Simulation summary

Compound	Space group	System	Functional	Remark	Isotropic hyperfine coupling constant of ¹⁷⁷Hf [MHz]	¹⁷⁷Hf dipolar HFC A_dip (A∥ = A_iso + 2A_dip) [MHz]
alpha-Al2O3	R-3c	Hf on Al's site next to interstitial H, charge -1, spin 1/2, about C1 symmetry, nucleus: Hf with 1 H at 1.76 Å and 6 O at 2.07 to 2.21 Å, part of the defect and with the most spin	PBEsol on HSE06 geometries	hardly checked against measurements for such a metal; the orbital term is left out, and may be large; the isotropic part lacks core polarization	-37.3	15.1
monoclinic ZrO2	P21/c	Hf on Zr's site next to interstitial O, charge -1, spin 1/2, about C1 symmetry, nucleus: Hf with 7 O at 2.05 to 2.26 Å, part of the defect, 3.23 Å from the atom with the most spin	PBEsol on HSE06 geometries	this charge is never the stable one; the isotropic part lacks core polarization	-9.63	-0.32
monoclinic HfO2	No. 14	F_O–Nb_Hf center, charge 0, spin 1, on the O site with 3 Hf at a mean 2.08 Å, about C1 symmetry, nucleus: Hf with 7 O at 2.02 to 2.26 Å, 3.92 Å from the atom with the most spin	r²SCAN on HSE06 geometries	hardly checked against measurements for such a metal; the isotropic part lacks core polarization	3.33	-0.24
HfZrO4	No. 7	Co_Hf defect, polar orthorhombic phase, Hf and Zr in alternate (001) planes, charge +1, spin 1, about C1 symmetry, nucleus: Hf with 7 O at 2.01 to 2.55 Å, 4.09 Å from the atom with the most spin	r²SCAN on HSE06 geometries	hardly checked against measurements for such a metal; a lower, rearranged state exists; the ground state is unsure; the isotropic part lacks core polarization	-3.52	-0.18
alpha-quartz SiO2	-	Hf_Si–Hf_Si center, charge +1, spin 1/2, about C1 symmetry, nucleus: Hf with 6 O at 1.90 to 2.84 Å, part of the defect, 2.14 Å from the atom with the most spin	DFT-HSE06	the isotropic part lacks core polarization	-29.5	-0.36
HfSiO4	No. 141	B_Si–V_O center, charge +2, spin 1/2, about Cs symmetry, nucleus: Hf with 8 O at 2.10 to 2.31 Å, 4.07 Å from the atom with the most spin	DD-PBE0 on HSE06 geometries	the isotropic part lacks core polarization	-7.94	0.81
AlN	-	Hf_Al–Sc_Al center, charge 0, spin 1/2, about C1 symmetry, nucleus: Hf with 4 N at 2.02 to 2.09 Å, part of the defect, 3.02 Å from the atom with the most spin	DD-PBE0 on HSE06 geometries	hardly checked against measurements for such a metal; the isotropic part lacks core polarization	73.4	24.6